Computed values

At the PBEsol on HSE06 geometries level, substitutional W on the Ga site in cubic gallium phosphide (charge state +1, S = 1, approximately Td symmetry) shows a total gallium spin population of 0.37 electrons, a total phosphorus spin population of 0.37 electrons and a total tungsten spin population of 1.26 electrons.
At the DD-PBE0 on HSE06 geometries level, substitutional Ga on the Hf site adjacent to substitutional N on the O site in HZO (HfZrO4) (Pc, no. 7) (ferroelectric orthorhombic phase with alternating (001) planes of Hf and Zr, q = +3, S = 1/2, at the O site neighboring 1 Hf and 2 Zr at 2.11 Å on average, near-C1 symmetry) shows a total gallium spin population of 0.02 electrons, a total hafnium spin population of 0.01 electrons, a total nitrogen spin population of 0.53 electrons, a total oxygen spin population of 0.42 electrons and a total zirconium spin population of 0.02 electrons.